{"formula": "silicon-rich amorphous SiN:H containing 13 at.% hydrogen (modeled as Si52N56H16)", "case": "reaction Si-Si + NH3 → Si-NH2 + H-Si of one molecule with one Si-Si bond, one bond, 2.43 Å, low-TS site, attacked Si: 3 N, 1 Si, leaving Si: 1 H, 2 N, 1 Si, at 106°, 110° and 117° to the bond", "xc": "transition-state theory on r2SCAN+rVV10", "remark": "not checked against measurements; the glass is a bond-switching model; other bonds change too; may be several orders of magnitude too high; the highest of 2 saddles; leaves out any barrier to the bond's final parting; a higher saddle may lie on the way; no tunnelling or back reaction", "log₁₀ of the elementary-step rate constant in s⁻¹ once the molecule has reached the bond, at 25 °C": -11.6, "log10 of the number of reactions per bond per second at 25 °C when equilibrated with the gas at 1 bar": -14.1}